First-principles data

r2SCAN run on intermetallic TaPd6Ga (P4/mmm) finished: Pd–Pd nearest-neighbor distance = 2.74 Å, dNN(Ta–Pd) = 2.74 Å, dNN(Pd–Ga) = 2.77 Å
HSE06 run on Ca2Mg(CO3)3 (P31c) finished: theoretical direct gap Eg^dir = 7.16 eV, theoretical Eg (with SOC) = 6.69 eV
r2SCAN run on intermetallic Ti3MoAl (Cmcm) finished: real permittivity ε′ at 633 nm = -2.0, dielectric loss factor ε″ at 633 nm wavelength = 28
r2SCAN run on intermetallic ScRhSn2 (Cmcm) finished: atomic volume = 20.3 Å^3/atom